First-principles data

compound; symmetry; theory; energy of mixing from MnCo2Ga3 and MnCo2In3 in the P4/mmm structure [meV/atom]; Poisson's ratio (Hill average); longitudinal speed of sound in a polycrystal [km/s]; transverse speed of sound in a polycrystal [km/s]; elastic Debye temperature [K]
Mn2Co4In3Ga3; I4/mmm; PBEsol; 64.34; 0.328; 4.787; 2.420; 338.5